At the PBE0-D3(BJ) on r2SCAN+rVV10 geometries level, one Ar atom in amorphous SiO2 (remark: not checked against measurements; a learned potential made the glass) shows a solution energy at the lowest site (from the free gas, negative if bound, median over 5 cells) of -0.22 eV. At the r2SCAN+rVV10 level, single Pd atom on free-standing monolayer 1H-WSe2 with a V_WSe6 vacancy complex (one W and its six Se neighbours missing) (where the atom settles on the sheet) (remark: this method missed its lab check) shows a distance from the sheet's mid-plane of 0.50 Å.